First-principles data

Q: What does HSE06 give for CsAuCl4 (cesium gold chloride) in C2/c?
A: The calculated bandgap energy is 3.03 eV.

Task: estimate the G0W0 with spin-orbit coupling result for cubic double perovskite AlSr2SbO6.
Answer: calculated bandgap energy 5.07 eV

Task: estimate the HSE06 result for TlNbO3 (thallium niobium oxide) in I4_1md.
Answer: calculated bandgap energy 1.37 eV

Q: What does HSE06 give for LiAcS2O8 in P-3m1?
A: The calculated bandgap energy is 7.35 eV.

Task: estimate the r2SCAN result for LuZn2GaO5 (lutetium zinc gallium oxide) in P6_3/mmc.
Answer: calculated bandgap energy 2.38 eV

Q: What does DD-r²SCANH with spin-orbit coupling give for Ba2LuNbO6 (barium lutetium niobium oxide) in Fm-3m?
A: The calculated bandgap energy is 5.41 eV.

Q: What does PBE0 give for LaCO3F in P-62m?
A: The calculated bandgap energy is 7.62 eV.

Task: estimate the HSE06 result for Cs2ReCl6 (cesium rhenium chloride) in Fm-3m.
Answer: calculated bandgap energy 2.96 eV